Computed values

low-density a-InGaZnO4 (ρ = 4.75 g/cm³), O atom (bonded to 2 In and 1 Ga; 3.61 Å from the defect) at an O vacancy holding one H (charge +1; as H on metal; the missing O was bonded to 2 In and 1 Zn; nearest metals In at 1.7 Å, In at 2.4 Å, Ga at 3.1 Å, Zn at 3.3 Å and In at 3.6 Å) by LAK on r2SCAN geometries (remark: such values missed their lab check; a learned potential made the glass) → ¹⁷O quadrupole coupling C_Q (eQV_zz/h) 4.06 MHz